* NaGaAs (space group #12), +3.38% shear strain between [001] and [010]: rSCAN strain energy per atom 1.142 meV per atom, shear stress component 0.462 GPa
* CuNbO$_{3}$ (space group #12): GW (G₀W₀@r2SCAN) calculated band gap 2.39 eV; vs measured: band gap = 2.0 eV (approximate value)
* MnRuAl (space group #129): PBEsol volume 12.3 A^3/atom
* In3GaAl2P2As4 (space group P1): r2SCAN ρ 4.668 g/cm3, mean nearest-neighbour distance 2.444 Å, a-axis lattice constant 7.112 Å, unit-cell edge length b 7.119 Å, unit cell dimension c 7.128 Å, average bond length from Ga to its 4 closest atoms 2.450 Å